First-principles data

Formula & Space group & System & Functional & Remark & Result \\
\hline
B2Rh2Sr & Fddd & Ba_Sr center, 1 in 8 & PET-MAD-S 1.6 (machine-learned potential) & - & substitution energy E_sub 0.6 eV \\
RhYZn4 & F-43m & - & SOGGA & - & enthalpy of formation -0.5 eV atom⁻¹ \\
AgCl6InK & C2 & (100)-oriented surface, 13.8 Å film & DFT (r2SCAN) & - & ionization energy 6.7 eV \\
FeLa3MnO14Sb3 & R-3m & - & BEEF-vdW & doubtful: it includes the strain energy of another functional's geometry & enthalpy of formation -2.2 eV atom⁻¹ \\
CaCu4In & F-43m & Ti substituting for Ca, 1 in 4 & rVV10 & doubtful: it includes the strain energy of another functional's geometry & substitution energy E_sub 0.9 eV \\
Al3InGa6P10 & P1 & - & MACE-MPA-0+D3(BJ) (machine-learned potential) & - & B_0 88 GPa \\
MoNb4S10 & R3m & V_Nb (q = 0) center (site 3 of 4), 45-atom cell & GFN1-xTB (tight binding) & - & mean density of states in a window of roughly ±0.4 eV centred on E_F 0.663 states/eV per atom \\
MnFe2Al & Fm-3m & Ti substituting for Mn, 1 in 8 & DFT (PBEsol) & not the ground state & substitution energy E_sub -1.3 eV \\
Al2CuPt2Ru & P-4m2 & Cu_i (q = 0) center, 24-atom cell & r2SCAN+SOC & - & mean density of states in a window of roughly ±0.4 eV centred on E_F 0.613 states/eV per atom \\
W3MoS4Se2Te2 & P3m1 & As substituting for S (site 4 of 4), 1 in 16 & SevenNet-0+D3(BJ) (machine-learned potential) & - & substitution energy E_sub 1.3 eV \\
ScZrSnC & P63mc & (11-20) surface, 6.7 Å film & DFT (r2SCAN) & - & work function φ 3.1 eV \\
LaLuO6Sc2 & Imm2 & Y_Sc center, 1 in 6 & r2SCAN+rVV10 & - & substitution energy E_sub 0.8 eV \\
Ga2Ir2Ta2Zr & R-3m & - & DFT (r2SCAN) & - & unit-cell parameter a 4.322 Å; c-axis lattice parameter 23.59 Å \\
Mg2VO4 & Fd-3m & Ta substituting for Mg, 1 in 8 & mBEEF & - & mean density of states in a window of roughly ±0.4 eV centred on E_F 0.259 states/eV per atom; spin polarization around the Fermi energy 99.99 %; net μ_spin per cell 7 μ_B; largest on-site spin moment 1.826 μ_B \\
Mg2Pd5Y & I4/mmm & Zn_Mg center, 1 in 8 & hybrid DFT (HSE06) & - & mean density of states in a window of roughly ±0.4 eV centred on E_F 0.265 states/eV per atom \\
CrF8Sc2 & C2/m & (110)-oriented surface, 10.2 Å film & HISS & - & ionization energy 8.3 eV \\